{"formula": "hexagonal CaYB4", "sg": "P6/mmm", "xc": "DFT-PBEsol", "bulk modulus B [GPa]": 146}
{"formula": "triclinic TaNbW2BC", "sg": "P1", "xc": "PET-OMat-S (machine-learned potential)", "bulk modulus B [GPa]": 246}
{"formula": "tetragonal CdAs2 (cadmium diarsenide)", "sg": "I4122", "xc": "DFT-PBEsol", "bulk modulus B [GPa]": 45}
{"formula": "HfNi2P2", "sg": "P-3m1", "xc": "DFT-PBEsol", "bulk modulus B [GPa]": 181}
{"formula": "CuCNTe", "sg": "R3m", "xc": "DFT-r2SCAN", "bulk modulus B [GPa]": 40}
{"formula": "monoclinic ordered Ge0.8Sn0.1Si0.1", "sg": "Cm", "xc": "PET-OMAD-S (machine-learned potential)", "bulk modulus B [GPa]": 62}
{"formula": "tetragonal Zr8FeNiCo2", "sg": "P422", "xc": "DFT-PBEsol", "bulk modulus B [GPa]": 122}
{"formula": "YTi2AlC", "sg": "P4/mmm", "xc": "DFT-PBEsol", "bulk modulus B [GPa]": 126}
{"formula": "orthorhombic VRuCuAu", "sg": "Pmmm", "xc": "PET-OMat-S (machine-learned potential)", "bulk modulus B [GPa]": 189}
{"formula": "Zr2Ta2CN", "sg": "P2/m", "xc": "SevenNet-0 (machine-learned potential)", "bulk modulus B [GPa]": 183}
{"formula": "tetragonal TiCoAl", "sg": "I4mm", "xc": "DFT-PBEsol", "bulk modulus B [GPa]": 155}
{"formula": "orthorhombic HfRhPt", "sg": "Imm2", "xc": "PET-OMAD-S (machine-learned potential)", "bulk modulus B [GPa]": 194}